Computed values

formula, space group, case, functional, remark, result
bare TiN(100), -, "ordered monolayer of the thiol C11H25NS (R-SH → RS* + ½ H2, R = 11-aminoundecyl)", r2SCAN+rVV10 on rev-vdW-DF2 geometries, "not checked against measurements; a small difference, which magnifies errors", energy change per molecule added on taking the packing density from 3.20 to 3.74 per nm² (negative if energy is released) -2.2 eV; energy change per molecule added on taking the packing density from 3.74 to 4.48 per nm² (negative if energy is released) -2.3 eV
S substituting on the Cu site at the (211) twin interface in the θ phase CuAl2, -, "solute on the Cu site 3.5 Å away from the interface plane, boundary area of 0.74 nm² per solute atom", r2SCAN meta-GGA, not checked against measurements, "segregation energy from its most stable form, off the lattice sites beside an empty Cu site, in bulk CuAl2 (negative if bound) 0.52 eV"
uncovered amorphous InGaZnO4 surface, -, "one impact of a neutral 25 eV Ar atom, polar angle 0°, aim offset 0.1 Å from the middle of the largest open gap between the top atoms, incoming line 1.13 Å from O (1.8 Å below top) and 1.83 Å from Zn (2.4 Å below top), 0 K substrate, depths below the host's highest atom, negative above it", r2SCAN molecular dynamics, "the total energy wasn't well conserved; one trajectory, not a mean; a learned potential made the glass", Ek(projectile) at t = 43.9 fs 10.59 eV; Ek(projectile) at t = 53 fs 10.18 eV; Ek(projectile) at t = 74.9 fs 0.73 eV; Ek(projectile) at t = 110.2 fs 1.77 eV; Ek(projectile) at t = 193.8 fs 1.84 eV; Ek(projectile) at t = 298 fs 1.72 eV
2H-AlN, -, "Re atom occupying an Al lattice site, total magnetic moment 5 μB for q = -1 and 4 μB for q = -2, metastable configuration at q = -2", DD-r2SCAN, "the carrier changes its orbital on the way; from an extrapolated curve; such barriers missed their lab check, and real ones can be far lower", classical electron capture barrier at charge -1 from the configuration coordinate diagram 0.00 eV
complex of Ta(CH3)3F2 with Al(CH3)2F formed when Ta(CH3)2F3 and Al(CH3)3 exchange ligands in the gas phase, -, multiplicity = 1, ωB97X-D3(BJ), -, entropy relative to the separated reactants at 298 K and 1 bar -190.2 J/(mol K); d(F–Al) of the additional bond between the reactants 1.84 Å; Mayer bond order (MBO) of the additional F–Al bond linking the reactants 0.52; Hirshfeld partial charge summed over the first reactant's atoms -0.01 e
amorphous 1:3:6 indium-gallium-zinc oxide, -, "O atom (bonded to 1 Ga and 2 Zn; 3.65 Å from the defect) at an O vacancy holding one H (charge -1; as H on metal; the missing O was bonded to 1 Ga and 3 Zn; nearest metals Zn at 1.5 Å, Ga at 1.7 Å, Zn at 2.0 Å, Zn at 2.3 Å and Ga at 3.5 Å)", HSE06 on r2SCAN geometries, "such values missed their lab check; a learned potential made the glass; metals trap two of the electrons, and in HSE06 such forms are almost never as stable as charge +1", oxygen-17 quadrupolar coupling C_Q 4.40 MHz
the reaction AlCl2I* → AlClI* + Cl* on Al/Cu-terminated η2-CuAl(001) (axes b < c < a), -, -, optB88-vdW//rev-vdW-DF2, the same calculation in rev-vdW-DF2 missed its lab check; the saddle is mainly another motion than the bond's breaking, "forward barrier Ea,fwd, referenced to the adsorbed reactant 0.42 eV; apparent activation energy relative to the gas-phase reactant -1.97 eV"
α-cristobalite SiO2(101) slab with single (Q3) silanols at a coverage of 4.9 nm⁻², -, "N atom (in a molecule with no bond to the surface; bonded to 2 C and Si; accepting an H bond from O) of intact adsorbed SiH3(NMe2), adsorbate coverage of 0.61 per nm²", HSE06 ΔSCF on r2SCAN+rVV10 geometries, "its lab check passed, but had no case like this", "N 1s core-level binding energy (CLBE, from the surface's pre-adsorption vacuum level, aligned to one measured peak) 404.81 eV"
amorphous Ga-Zn-O with Ga:Zn = 2:1, -, "O atom (of a hydroxyl; neighbours Ga at 1.84 Å (which has 4 O), Ga at 1.92 Å (5 O); H at 0.993 Å; 0.99 Å from the defect) at interstitial H (charge +1; as a hydroxyl; nearest metals Ga at 2.3 Å, Ga at 2.4 Å, Ga at 2.6 Å, Ga at 3.3 Å and Ga at 3.3 Å)", LAK with a full core hole on r2SCAN geometries, such values missed their lab check; a learned potential made the glass, O K-edge absorption onset shift relative to the same atom without the defect 1.25 eV; O K-edge XAS centroid shift vs. the same atom in the defect-free structure 0.95 eV
anatase TiO2 with 2 Ga for Ti and 1 O vacancy in 24 formula units, -, "lowest arrangement found, stress-free, space group Pm, the ideal anatase cell's axes a ≤ b", PBEsol on r2SCAN+rVV10 geometries, not checked against measurements, mean Z*aa(O) -3.15 e; average Z*bb(O) -3.03 e; average c-axis Born charge of oxygen -2.79 e
4H-SiC, -, "Se atom occupying a C lattice site, 4H polytype, charge +2, on the C site with 4 Si at 1.89 Å, atom: Si with 3 C at 1.83 Å and 1 Se at 2.26 Å, 2.3 Å from the defect", r2SCAN ΔSCF, such values missed their lab check; the frozen core may make Si's shifts 10 to 20% too large, Si 2p binding energy shift with respect to the corresponding site in the pristine bulk 1.34 eV; ΔEB(Si 2p) relative to the perfect-crystal Si site average 1.32 eV; initial-state contribution to the Si 2p core-level shift relative to the same site in the perfect crystal 1.37 eV; final-state contribution to the Si 2p core-level shift relative to the same site in the perfect crystal -0.03 eV
amorphous 3:1:1 indium-gallium-zinc oxide, -, "Zn atom (neighbours O at 2.04, 2.05, 2.05 and 2.27 Å; H at 1.92 Å; nearest metal In at 3.13 Å; 1.92 Å from the defect) at interstitial H (charge -1; as H on metal; nearest metals Zn at 1.9 Å, In at 1.9 Å, In at 2.1 Å, In at 3.1 Å and In at 3.2 Å)", HSE06 on r2SCAN geometries, such values missed their lab check; a learned potential made the glass; usually not the lowest form at this charge; includes a lasting rearrangement of the glass, ⁶⁷Zn NQCC (C_Q) 19.9 MHz; ηQ 0.68
amorphous Ga-Zn-O with Ga:Zn = 1:1, -, "Zn atom (bonded to 4 O; 3.15 Å from the defect) at interstitial H (charge -1; as a hydroxyl; nearest metals Ga at 2.5 Å, Zn at 2.6 Å, Zn at 2.8 Å, Zn at 2.8 Å and Ga at 3.1 Å)", r2SCAN meta-GGA, "not checked against measurements; a learned potential made the glass; metals trap two of the electrons; includes a lasting rearrangement of the glass; without the cell's charged background, about 0.2 eV higher per unit of positive charge; with the core hole its sign may differ", "initial-state Zn 1s core-level shift (CLS) from the mean Zn binding energy in the defect-free film 0.15 eV; Zn 1s binding energy shift without final-state effects, relative to the same atom in the absence of the defect 0.13 eV"
CH3CH(CH3)OH* on Mo(110) with C5H5 preadsorbed at 2.3 nm⁻², -, surface cell area 1.75 nm², rev-vdW-DF2, this method missed its lab check on clean surfaces; the clean surface's cell may differ in width, shift in adsorption energy vs. the clean surface (positive if weaker) 0.22 eV
"hydroxylated monoclinic HfO2(-111) surface (2.3 terminal OH/nm², 2.3 bridging OH/nm²)", -, "Cu atom (in C5H12CuSi; bonded to 2 C, and to 2 O of the surface) of the adsorbed product of the step O-H* + Cu(hfac)(vtms) → O-Cu(vtms)* + Hhfac (vtms = vinyltrimethylsilane), adsorbate coverage of 0.76 per nm²", r2SCAN on r2SCAN+rVV10 geometries, the product may have lower forms, "net Bader charge of the copper atom in the ground state 0.77 e; net Bader charge of the core-ionized copper atom, core-hole charge included 1.25 e; Bader electrons gained by the adsorbate upon core-hole creation (overestimates the charge transfer) 0.16"
F diffusion along the coincidence interface of Cu(111) with N-terminated WC-type TaN(0001), -, "surface cell ratio 4:3, misorientation 30°, ε1 = -0.6% and ε2 = -0.6% in TaN", DFT (PBEsol), the same calculation in r2SCAN missed its lab check; an idealized interface; some host atoms leave their sites in the lowest form, solute segregation energy from the preferred site in bulk copper (negative for binding) -0.62 eV
hafnon (HfSiO4), -, "F atom occupying an O lattice site, μ_tot(q = 0) = 1 μB, μ_tot(q = -1) = 0 μB", HSE06 hybrid DFT, one charge is never the lowest (negative U); such values missed their lab check, full width at half maximum of the emission band at 0 K for hole capture at charge -1 0.73 eV
N on O's site near the interface of amorphous Al2O3 on amorphous InGaZnO4, -, 2.7 Å into the amorphous Al2O3 from interface 1, HSE06 hybrid DFT, one site in one model; includes a wider rearrangement of the stack; an unsure charge correction; its depth differs with its charge; this method missed its lab check, Fermi level above the amorphous InGaZnO4 VBM at which charge states +5 and +4 have equal formation energy 1.60 eV; Fermi level above the amorphous InGaZnO4 VBM at which charge states +4 and -1 have equal formation energy 1.92 eV
Si–Si bond scission in SiH3-SiH3 (Si cluster model) by aqueous OH⁻, -, "extra explicit waters: 6, etchant: 1 M, mechanism: associative", ωB97M-V/SMD//B3LYP-D4, this method missed its lab check, "Δ‡G at 25 °C (greatest increase from the reactants or any preceding local minimum) 48.1 kJ/mol; base-10 logarithm of the per-bond Eyring rate in s⁻¹ at 25 °C and an etchant concentration of 1 mol L⁻¹ 4.4; log10 of the bimolecular Eyring rate constant per bond (L mol⁻¹ s⁻¹, 25 °C, dilute limit) 4.4"
"SiH3Cl on the Si-terminated TiSi2(111) slab (Strukturbericht C54, initial F adatom density 15.4 per nm²)", -, surface cell area 1.36 nm², optB88-vdW//rev-vdW-DF2, the same calculation in rev-vdW-DF2 missed its lab check on clean surfaces; the surface itself rearranges; the layer rearranges into a lower form than its reference; a pose with a barely broken bond is lower; an adsorbed state may be short-lived; the layer has a lower arrangement that the search missed; may include a further rebuilding of the surface, shift in adsorption energy vs. the clean surface (positive if weaker) -0.02 eV
polar orthorhombic (Pca21) Hf0.5Zr0.5O2 with Sc on 3.12% of the cation sites and P on 3.12% of the cation sites, -, "stress-free, one quasi-random Hf15Zr15ScPO64 cell, uniform polarization reversal through the tetragonal structure", DFT (PBEsol), the same calculation in r2SCAN+rVV10 missed its lab check; the tetragonal structure is distorted; real films switch at far lower fields, "forward-switching intrinsic Ec, from the steepest gradient of the energy–polarization path 44.9 MV/cm; ideal coercive field from the steepest point of the switching energy profile, backward 26.5 MV/cm"
dissociation of adsorbed O2 into 2 O adatoms on Ru(0001) with CO preadsorbed at 5.9 nm⁻², -, surface cell area 1.02 nm², rev-vdW-DF2, "this method missed its lab check on clean surfaces' barriers; an adsorbed state may be short-lived; no saddle, as the path falls straight to the products", peak energy of the proposed reaction pathway with respect to the adsorbed reactant 0.07 eV
the reaction Mo(C6H6)2* → Mo(cyclo[CCHCHCHCHCH])(C6H6)* + H* on Si-terminated tetragonal MoSi2(112) precovered with 4.8 I per nm², -, 1.65 nm² cell, rev-vdW-DF2, "this method missed its lab check on clean surfaces' barriers; includes a transfer of charge that depends on the cell, and is probably overstated; the surface itself rearranges; the layer rearranges into a higher form than its reference, and a lower one may exist; only an estimate, as no saddle converged", "forward barrier Ea,fwd, referenced to the adsorbed reactant 1.35 eV"
WN, Pm-3m, "interstitial O, O takes a site of N and pushes that atom out, under 1 bar of O2, if no compound forms", RPBE on rescaled r2SCAN geometries, "not checked against measurements; the lowest interstitial has a host atom off its site, which may take a high barrier to reach; in the undisturbed crystal it would dissolve less, bind to vacancies much more strongly and perhaps move faster; beyond the dilute limit, so only a formal value", common logarithm of the equilibrium O-to-host atom ratio in solid solution at 100 °C 12.7; common logarithm of the equilibrium O-to-host atom ratio in solid solution at 400 °C 5.1; common logarithm of the equilibrium O-to-host atom ratio in solid solution at 800 °C 1.6